First-principles data

PBEsol ΔSCF on r2SCAN+rVV10 geometries predicts that a surface Pt atom (bonded to 9 Pt, and to C and 2 Co of the adsorbate; 0.2 Å above the adsorbate-free surface's top heavy atom) beside the adsorbed product of the step CCTBA → CO* + C11H10Co2O5* (CCTBA dissociates at its Co-C bond) on clean (111) surface of platinum (coverage 0.94 per nm²) (remark: its lab check passed, but had no case like this; the program warned about the relaxation's electronic state; the product may have lower forms) has a BE(Pt 4f7/2) relative to the Fermi edge with single-line experimental calibration of 71.58 eV and a XPS chemical shift of Pt 4f7/2 from the substrate component of 0.51 eV.